DFT results

Calculations on the (2 1 0) facet of BiCoSe (space group P213, No. 198) (NSP calculation) with r2SCAN+rVV10 yield an E_surf of 1.0 J m⁻². Calculations on BaSrGe (space group Pnma) (temperature: 300) with Boltzmann equation in the hybrid HSE06 (remark: k-mesh untested) yield a direction-averaged lattice thermal conductivity κ_lat at 300 K from the HSE06 phonon BTE of 0.94 W/(m·K), a phonon thermal conductivity κph in the direction where it is lowest, from the Boltzmann equation with HSE06 at 300 K of 0.81 W/(m·K) and a κL,max/κL,min at 300 K (HSE06, BTE) of 1.29. Calculations on GaSbTe (space group Pnma, No. 62) (temperature: 900, bands: hse06, carriers: holes, doping: 19) with r2SCAN's bands fitted to HSE06's (with spin-orbit coupling) yield a band gap used in the calculation (HSE06 with spin-orbit coupling) of 1.60 eV. Calculations on La8Cu7O19 (space group P-1, No. 2) with r2SCAN+U yield a mass per unit volume of 6.95 g/cm3 and a decomposition energy (negative if stable) of 26 meV per atom. With r2SCAN+rVV10, we obtain for MgCdSb4 (space group C2) a lattice thermal conductivity along the a axis at 300 K from the Boltzmann transport equation with r2SCAN of 1.43 W/(m·K), a phonon thermal conductivity along b at 300 K from r²SCAN Boltzmann transport calculations of 1.36 W/(m·K), a κL,c(300 K) from DFT (r2SCAN) + phonon BTE of 1.97 W/(m·K), a r2SCAN BTE mean free path Λ50 at 50% thermal conductivity accumulation at 300 K of 63.3 nm, an isotopically pure average lattice thermal conductivity at 300 K (r2SCAN, BTE) of 1.54 W/(m·K) and a relative weight of four-phonon processes in the scattering of heat-conducting phonons at 300 K (r2SCAN Boltzmann transport) of 13.5 %. Calculations on MnFeSi2 (space group P21) with DFT-r2SCAN yield a mass per unit volume of 6.11 g/cm3, a decomposition energy (negative if stable) of 36 meV per atom, an E_coh per atom of 4.60 eV atom⁻¹ and a N(EF) of 0.48 per eV per atom. Calculations on infinite-layer SrCuO2 with r2SCAN+U yield a bulk elastic modulus of 123 GPa. Calculations on CuO (space group P-1) with r2SCAN+U yield a decomposition energy (negative if stable) of 31 meV per atom. With G₀W₀@r2SCAN, we obtain for CsCl-type CuBe an inelastic lifetime τ of 2 eV electrons in the G0W0 approximation of 12.7 fs, an electron inelastic mean free path λ at 2 eV in the G0W0 approximation of 17.3 nm, an electron inelastic mean free path λ at 5 eV in the G0W0 approximation of 3.9 nm, a hot-hole lifetime at 2 eV (G0W0) of 11.0 fs and an inelastic mean free path (IMFP) of 2 eV holes from G₀W₀ of 7.3 nm. With r2SCAN+rVV10, we obtain for the (0 0 1) facet of LiThSb2 (space group P4/nmm, No. 129) an E_surf of 1.0 J m⁻². Calculations on Be6Al4Si8C11N4 (space group P3m1, No. 156) (temperature: 300) with Boltzmann equation in r2SCAN+rVV10 yield an average κ_lat (r2SCAN+vdW, 300 K) of 117.6 W/(m·K), an average phonon broadening relative to mode frequency at 300 K from the BTE with the r2SCAN functional of 0.32 % and an off-diagonal share of the lattice thermal conductivity at 300 K from r2SCAN Boltzmann transport of 0.51 %. With DFT-HSE06, we obtain for BeGaAsTe (space group Pmn21, No. 31) an electron complexity factor (HSE06) of 1.7, a HSE06 electron effective mass along the lightest direction of 0.14 m_0, an effective mass m* of electrons along the axis of largest mass from the HSE06 hybrid functional of 1.12 m_0, a minimum vertical separation between the two lowest conduction bands near the CBM (HSE06) of 0.03 eV, an assured electron complexity factor (HSE06) of 1.6 and an assured electron density-of-states effective mass (HSE06) of 0.37 m_0. Calculations on HoCo2B2 (space group I4/mmm, No. 139) with DFT-r2SCAN yield a mean atomic volume of 12 Å3/atom. Calculations on Rb2CdSnTe4 (space group I-42m, No. 121) with DFT-HSE06 yield a computed E_gap of 1.5 eV. With r2SCAN+U, we obtain for W2O5 (space group C2/c, No. 15) a mean atomic volume of 12 Å3/atom. Calculations on CaLu3CO3 (space group R3m) with r2SCAN, for the best-conducting or the mean polarisation yield a photon energy at which the imaginary part of the interband dielectric function reaches 1 (highest-conductivity polarization or polarization average) of 0.41 eV.